Computed values

α-calcium fluoride, hydrogen–sodium defect pair (H_i–Na_Ca), charge 0, atom: Ca with 8 F at 2.24 to 2.48 Å and 1 H at 2.31 Å, 2.3 Å from the defect by HSE06 ΔSCF on r2SCAN geometries (remark: such values missed their lab check, which had only other elements) => binding-energy shift of the Ca 2p photoemission peak from its position in the defect-free material 0.25 eV
α-aluminum oxide, gallium–calcium defect pair (Ga_Al–Ca_Al), charge -1, atom: Ca with 6 O at 2.08 to 2.29 Å, part of the defect by PBEsol ΔSCF on r2SCAN geometries (remark: such values missed their lab check, which had only other elements) => Ca 2p binding energy minus that of calcium substituting for aluminum in charge state -1 0.02 eV
monoclinic HfO2 (space group P21/c), Ca on Hf's site next to Ta on Hf's site, charge -1, atom: Ca with 7 O at 2.20 to 2.40 Å, part of the defect by PBEsol ΔSCF on r2SCAN geometries (remark: such values missed their lab check, which had only other elements) => Ca 2p binding energy minus that of calcium substituting for hafnium in charge state -2 0.32 eV
gallium nitride, germanium–calcium defect pair (Ge_Ga–Ca_Ga), charge 0, atom: Ca with 4 N at 2.22 to 2.25 Å, part of the defect by PBEsol ΔSCF on r2SCAN geometries (remark: such values missed their lab check, which had only other elements) => Ca 2p binding energy minus that of calcium substituting for gallium in charge state -1 0.50 eV